DFT results

* tetragonal stannic oxide (SnO2) (P4_2/mnm), rutile type, shear system (110)[001], other stress components held at zero: PBEsol (remark: not checked against measurements) engineering shear strain at peak shear stress 28 %
* Ge/AlN(10-10) (single adatom, bare surface): transition-state theory on PBEsol with r²SCAN+rVV10's prefactor (remark: the same calculation in r2SCAN+rVV10 missed its lab check on barriers; assumes that the spin changes freely along the path) Γ_hop per path in the easiest direction at 25 °C 1.7e+07 s⁻¹, Γ_hop per path in the easiest direction at 100 °C 1.9e+08 s⁻¹, Γ_hop per path in the easiest direction at 250 °C 2.9e+09 s⁻¹, Γ_hop per path in the easiest direction at 400 °C 1.3e+10 s⁻¹
* Zn diffusion along the coincidence interface of Cu(111) with β-Si3N4(0001), matched at 9:1 surface cells, rotated by 0°, Si3N4 strained by -0.3% and -0.3%: RPBE (remark: the same calculation in r2SCAN missed its lab check; an idealized interface) E_m of the substitutional Zn–Cu vacancy pair along [-101] 0.84 eV, E_m of the substitutional Zn–Cu vacancy pair along [1-21] 0.84 eV
* reaction Ru(PF3)* → Ru* + PF3* on Ru(0001) precovered with 5.9 CO per nm², 1.02 nm² surface supercell: harmonic transition-state theory on optB88-vdW//rev-vdW-DF2 (remark: the same calculation in rev-vdW-DF2 missed its lab check on clean surfaces' barriers; a bond is so stretched that an adsorbate may be little more than its pieces; a ligand is bound by another atom than usual) log₁₀ of the forward rate constant k_f (s⁻¹) at 200 °C 9.1, log₁₀ of the forward rate constant k_f (s⁻¹) at 300 °C 9.7, log₁₀ of the forward rate constant k_f (s⁻¹) at 400 °C 10.0
* amorphous InGaZnO4 (a-InGaZnO4), O atom (bonded to 1 Ga and 3 Zn; 3.20 Å from the defect) at an O vacancy with one H 3.5 Å away (charge -1; as H on metal; the missing O was bonded to 3 In and 1 Zn; the metals nearest to the vacant site are Zn at 1.5 Å, Zn at 1.7 Å, Zn at 1.8 Å, Zn at 2.4 Å and Zn at 3.2 Å): r2SCAN (remark: not checked against measurements; a learned potential made the glass; metals trap two of the electrons, and in HSE06 such forms are almost never as stable as charge +1; includes a lasting rearrangement of the glass; without the cell's charged background, about 0.2 eV higher per unit of positive charge; with the core hole its sign may differ) O 1s binding energy shift without final-state effects, relative to the O average in the defect-free film 0.35 eV, O 1s BE shift (initial state only, same atom, defective minus pristine) -0.09 eV
* hydroxylated monoclinic HfO2(-111), with 2.3 terminal OH, 2.3 bridging OH and 2.3 H2O per nm², reaction O-H* + SiCl4 → O-SiCl3* + HCl (first ligand exchange), 1.31 nm² surface cell: rev-vdW-DF2//r²SCAN+rVV10 (remark: not checked against measurements; other bonds change too) energy of the separated products relative to the separated reactants -0.17 eV
* the reaction AlH2(CH3)* → AlH2* + CH3* on Al/Ru-terminated RuAl(110): rev-vdW-DF2 (remark: this method puts whole depositions too far uphill; a bond is so stretched that an adsorbate may be little more than its pieces) surface reaction energy ΔE, each adsorbate in its own cell 0.80 eV
* Ge(GeH3)3-H + ClO⁻ reaction (aqueous Ge–H oxidation, Ge cluster model), single-step oxidation in 1 M etchant, 3 extra water molecules treated explicitly: r²SCAN-D4/SMD//B3LYP-D4 (remark: this method missed its lab check; B3LYP-D4 and ωB97M-V disagree, so the saddle may be misplaced; only the oxidant's O transfer was searched, and its Cl transfer may be much faster; ωB97M-V's barriers for Ge and SiGe are far above those from measured etch rates) activation free energy at 25 °C (largest rise from the reactants or any earlier minimum) 58.5 kJ/mol, log10 of the pseudo-first-order Eyring rate constant per bond in s⁻¹ at 25 °C and 1 mol/L etchant 2.5
* p(2×2) asymmetric-dimer reconstruction of clean Ge(100), surface Ge atom (bonded to H and 3 Ge; 0.4 Å below the adsorbate-free surface's top heavy atom) beside the adsorbed product of the step H2S → SH* + H* (H2S dissociates at a bond to H), adsorption density 0.78 nm⁻²: PBEsol ΔSCF on r²SCAN+rVV10 geometries (remark: its lab check passed, but had no case like this; a 3p hole stands in for the 3d one; the product may have lower forms) BE(Ge 3d5/2) relative to E_vac of the surface prior to adsorption (single-line experimental calibration) 33.96 eV, E_B(Ge 3d5/2) − E_B(substrate Ge 3d5/2) 0.14 eV
* H interstitial in amorphous In-Ga-Sn-O (In:Ga:Sn = 4:1:1): HISS (remark: a learned potential made the glass; not checked against measurements; in r2SCAN it would probably ionise first at most sites) site-to-site standard deviation of the lowest H hopping barrier, metal-to-metal hops, q = -1 0.44 eV
* reaction 5 Ni(CH2CHCH2)Cp(g) + 8 AlCl3(g) + 29/2 H2(g) → Ni5Al3(s) + 5 AlCp(g) + 5 C2H2(g) + 5 CH4(g) + 24 HCl(g): ωB97M(2) with measured sublimation enthalpies and rev-vdW-DF2's formation energy of the solid (remark: the same calculation in ωB97M-V missed its lab check) ΔH_298K for the reaction 32.56 eV
* Si-site C complexed with F in the vicinity of the interface between SiO2 and basal-plane 4H-SiC, 5.8 Å deep in 4H-SiC, interface 1, Si-face (0001) 4H-SiC/SiO2: TASK (remark: one site in one model; shallow levels aren't counted; includes a wider rearrangement of the stack) q(E_F = E_VBM), 4H-SiC 3 e, most stable charge state when E_F lies at the CBM of 4H-SiC -1 e